Q: What does PBEsol on r2SCAN geometries give for an extra titanium atom in fluorosilicate glass (SiOF) with F content of 7% (q = +1, EF = Eg/2 above the VBM, average of the lowest-energy sites of all cells) (remark: not checked against measurements; the glass is a bond-switching model)?
A: The incorporation energy with respect to bulk Ti is 1.55 eV and the E_sol vs. isolated Ti atom is -4.27 eV.

Task: estimate the RPBE on r2SCAN geometries result for iridium at an interstitial site (Irᵢ) in MoSi₂ (molybdenum disilicide) (I4/mmm) (remark: not checked against measurements; may not be converged with the cell's size).
Answer: E_sol(Ir) vs. bulk Ir 4.04 eV

Task: estimate the PBEsol on r2SCAN geometries result for a nickel atom occupying a scandium lattice site (Ni_Sc) in ScAl (Pm3̄m) (element-rich limits at μi = μi(pure element) or where a vacancy formation energy reaches zero, other compounds neglected) (remark: not checked against measurements; may not be converged with the cell's size).
Answer: heat of solution of bulk nickel at the Sc-rich limit 0.36 eV and heat of solution of bulk nickel at the Al-rich limit -0.57 eV

Q: What does r2SCAN+rVV10 on rescaled r2SCAN geometries give for the N–vacancy complex in Ta (tantalum metal) (Im3̄m) (N neighboring 6 Ta, incl. vacancy formation, μ_N from N₂(g)) (remark: not checked against measurements)?
A: The energy of solution ΔE_sol (ZPE not included) is -0.22 eV and the E_sol incl. r2SCAN ZPE is -0.20 eV.

Task: estimate the PBEsol on r2SCAN geometries result for Li on V's site in V2N (P-31m) (rich limits set by the pure elements or spontaneous vacancies, ignoring other compounds) (remark: not checked against measurements).
Answer: heat of solution of bulk lithium at the V-rich limit 1.35 eV and heat of solution of bulk lithium at the N-rich limit -0.33 eV

Q: What does RPBE on rescaled r2SCAN geometries give for boron trapped by the titanium vacancy in TiSi₂ (titanium disilicide) (Cmcm) (B with 3 Si and 3 Ti neighbours, host Si off its lattice sites, vacancy formation included, B from B₂H₆ releasing H₂, μ_Ti from elemental Ti) (remark: not checked against measurements)?
A: The energy of solution ΔE_sol (ZPE not included) is 4.10 eV and the E_sol incl. r2SCAN ZPE is 3.76 eV.

Q: What does DD-PBE0 on r2SCAN geometries give for an extra Ni atom in amorphous SiOₓ with x = 1.75 (charge +3, Fermi level at mid-gap, mean over cells' lowest sites) (remark: not checked against measurements; the glass is a bond-switching model; charge or spin leaves the guest in some cells; an electronic state is unsure)?
A: The E_sol vs. isolated Ni atom is 4.09 eV.

Task: estimate the r2SCAN on r2SCAN+rVV10 geometries result for one Kr atom in GeSe₂ in the amorphous state (guest in the most stable position of one cell, its centre 3.57 Å from the nearest atom of the empty glass, nearest guest–host pair Kr–Se at 3.72 Å) (remark: not checked against measurements; a learned potential made the glass).
Answer: incorporation energy E_inc (free-gas reference, negative means bound) -0.01 eV

Q: What does r2SCAN meta-GGA give for an iridium atom occupying a nickel lattice site (Ir_Ni) in Ni₃Si (trinickel silicide) (Pm3̄m) (element-rich limits at μi = μi(pure element) or where a vacancy formation energy reaches zero, other compounds neglected) (remark: not checked against measurements)?
A: The heat of solution of bulk iridium at the Ni-rich limit is 0.36 eV and the heat of solution of bulk iridium at the Si-rich limit is -0.22 eV.

Q: What does RPBE on r2SCAN geometries give for a bismuth atom occupying a carbon lattice site (Bi_C) in MoC (molybdenum monocarbide) (P6̄m2) (remark: not checked against measurements)?
A: The dissolution energy of Bi with bulk Bi and diamond as reference states is 9.82 eV.

Q: What does RPBE on rescaled r2SCAN geometries give for F trapped at a vacancy of Ta in TaB2 (P6/mmm) (F next to 1 B, host B displaced off the lattice sites, including the vacancy's formation, F taken from F2 gas, removed Ta referred to the pure element) (remark: not checked against measurements; the real crystal is probably full of vacancies, unlike this ideal one)?
A: The energy of solution ΔE_sol (ZPE not included) is 0.25 eV and the E_sol incl. r2SCAN ZPE is 0.31 eV.

Task: estimate the r2SCAN meta-GGA result for nitrogen at an interstitial site (Nᵢ) in Os (osmium) (P6₃/mmc) (lowest-energy site, N coordinated by 4 Os, N from NH₃ with H₂ released) (remark: this method missed its lab check on heats of solution).
Answer: energy of solution ΔE_sol (ZPE not included) 4.26 eV and heat of solution with zero-point correction 3.89 eV

Task: estimate the PBEsol on r2SCAN geometries result for an additional ruthenium atom in the amorphous GeSe matrix (q = -1, EF = Eg/2 above the VBM, average of the lowest-energy sites of all cells) (remark: not checked against measurements; a learned potential made the glass; charge or spin leaves the guest in some cells; an electronic state is unsure).
Answer: incorporation energy with respect to bulk Ru -0.24 eV and E_sol vs. isolated Ru atom -8.01 eV

Q: What does optB86b-vdW on r2SCAN geometries give for a rhenium atom occupying an aluminum lattice site (Re_Al) in Ti₂AlN (P6₃/mmc) (remark: not checked against measurements)?
A: The dissolution energy of Re with elemental bulk Re and Al as reference states is 1.18 eV.

Task: estimate the PBEsol on r2SCAN geometries result for an additional molybdenum atom in the amorphous Sc₂O₃ matrix (q = +3, EF = Eg/2 above the VBM, average of the lowest-energy sites of all cells) (remark: not checked against measurements; a learned potential made the glass).
Answer: incorporation energy with respect to bulk Mo 0.04 eV and E_sol vs. isolated Mo atom -7.08 eV

Task: estimate the r2SCAN+rVV10 on rescaled r2SCAN geometries result for carbon at an interstitial site (Cᵢ) in TaSi₂ (tantalum disilicide) (P6₂22) (energetically preferred site, surrounded by 2 Si and 1 Ta, C chemical potential from diamond) (remark: not checked against measurements).
Answer: energy of solution ΔE_sol (ZPE not included) 3.50 eV